Simulation summary

[ωB97M-V//ωB97X-D3(BJ)] gas-phase silylation Al(CH3CH(CH3)O)(CH3)2 + SiH4 → Al(CH3CH(CH3)O)(SiH3)(CH3) + CH4 (remark: not checked against measurements): enthalpy change from reactants to products at 298 K = 4.3 kJ mol⁻¹, Gibbs free energy change for the reaction at 100 °C and 1 bar = 9.3 kJ mol⁻¹, Gibbs free energy change for the reaction at 200 °C and 1 bar = 10.4 kJ mol⁻¹, Gibbs free energy change for the reaction at 300 °C and 1 bar = 11.7 kJ mol⁻¹, Gibbs free energy change for the reaction at 400 °C and 1 bar = 12.9 kJ mol⁻¹
[r2SCAN-D4//ωB97X-D3(BJ)] homogeneous gas reaction IrF6 + H → IrF5 + HF (abstraction by H) (remark: the same calculation in ωB97M-V missed its lab check on transition metals' reaction enthalpies; a ground state's spin is unsure; strong spin-orbit coupling is left out): enthalpy change from reactants to products at 298 K = -166.2 kJ mol⁻¹
[r2SCAN-D4//ωB97X-D3(BJ)] gas-phase ligand exchange Ir(EtCp)(chd) + Al(CH3)3 → Ir(CH3)(chd) + Al(EtCp)(CH3)2, chd: 1,3-cyclohexadiene (remark: not checked against measurements): enthalpy change from reactants to products at 298 K = 162.7 kJ mol⁻¹
[ωB97M-V//PBE0-D3(BJ)] gas-phase reaction PH2(CF3) → PH + CHF3 (remark: not checked against measurements): reaction enthalpy change, ΔH_rxn (298 K) = 191.9 kJ mol⁻¹, reaction Gibbs free energy at 298 K and 1 bar = 149 kJ mol⁻¹, reaction Gibbs free energy at 500 K and 1 bar = 120 kJ mol⁻¹, reaction Gibbs free energy at 700 K and 1 bar = 93 kJ mol⁻¹
[ωB97M-V//PBE0-D3(BJ)] the gas-phase reaction CH2CHCHCHCCH → CHCCHCHCCH + H2 (remark: not checked against measurements): molar enthalpy of reaction at 298 K = 188.0 kJ mol⁻¹
[r2SCAN-D4//PBE0-D3(BJ)] gas-phase reaction Al(C2H5)2F → Al(C2H5)F + C2H5 (remark: not checked against measurements): molar enthalpy of reaction at 298 K = 290.8 kJ mol⁻¹
[CCSD(T)//PBE0-D3(BJ)] gas-phase reaction Ru(cymene)(tmm) → Ru(tmm) + cymene, cymene: p-cymene, tmm: trimethylenemethane (remark: not checked against measurements): molar enthalpy of reaction at 298 K = 334.4 kJ mol⁻¹
[ωB97M(2)//PBE0-D3(BJ)] gas-phase reaction ZrCp(NMe2)3 + NH3 → Zr(NH2)(NMe2)3 + CpH (remark: not checked against measurements): reaction enthalpy change, ΔH_rxn (298 K) = 103.0 kJ mol⁻¹
[ωB97M(2)//PBE0-D3(BJ)] gas-phase reaction La(OEt)3 + H2O → La(OH)(OEt)2 + EtOH (remark: not checked against measurements): reaction enthalpy change, ΔH_rxn (298 K) = 7.0 kJ mol⁻¹
[r2SCAN-D4//ωB97X-D3(BJ)] gas-phase ligand exchange SiHCl3 + Al(N(CH3)2)3 → SiCl3N(CH3)2 + AlH(N(CH3)2)2 (remark: not checked against measurements): enthalpy change from reactants to products at 298 K = 3.0 kJ mol⁻¹
[ωB97M-V//PBE0-D3(BJ)] gas-phase reaction Ta(NMe2)5 → TaH(NMe2)4 + MeN=CH2 (remark: not checked against measurements): reaction enthalpy change, ΔH_rxn (298 K) = 156.7 kJ mol⁻¹, reaction Gibbs free energy at 298 K and 1 bar = 98 kJ mol⁻¹, reaction Gibbs free energy at 500 K and 1 bar = 59 kJ mol⁻¹, reaction Gibbs free energy at 700 K and 1 bar = 21 kJ mol⁻¹
[ωB97M-V//ωB97X-D3(BJ)] the gas-phase silylation ZrF4 + SiH4 → Zr(SiH3)F3 + HF (remark: not checked against measurements): enthalpy change from reactants to products at 298 K = 227.7 kJ mol⁻¹, Gibbs free energy change for the reaction at 100 °C and 1 bar = 219.2 kJ mol⁻¹, Gibbs free energy change for the reaction at 200 °C and 1 bar = 217.2 kJ mol⁻¹, Gibbs free energy change for the reaction at 300 °C and 1 bar = 215.1 kJ mol⁻¹, Gibbs free energy change for the reaction at 400 °C and 1 bar = 212.9 kJ mol⁻¹
[PBE0-D3(BJ)] gas-phase reaction GeMe3(OEt) → GeHMe3 + MeCHO (remark: not checked against measurements): reaction enthalpy change, ΔH_rxn (298 K) = 107.4 kJ mol⁻¹, molar reaction entropy Δ_rS_m at 298 K and 1 bar = 161 J/(mol K)
[r2SCAN-D4//ωB97X-D3(BJ)] the gas-phase silylation MoCl5 + SiHCl3 → Mo(SiCl3)Cl4 + HCl (remark: not checked against measurements): enthalpy change from reactants to products at 298 K = 62.3 kJ mol⁻¹
[RPBE//PBE0-D3(BJ)] gas-phase reaction Al(CH3CH(CH2)CH3)Cl2 → AlHCl2 + CH3C(CH2)CH3 (remark: the same calculation in ωB97M-V missed its lab check): molar enthalpy of reaction at 298 K = 78.3 kJ mol⁻¹
[ωB97M(2)//PBE0-D3(BJ)] the gas-phase reaction Al(iPr-amd)Cl2 → AlCl2 + iPr-amd, iPr-amd: N,N'-diisopropylacetamidinate (remark: not checked against measurements): molar enthalpy of reaction at 298 K = 532.2 kJ mol⁻¹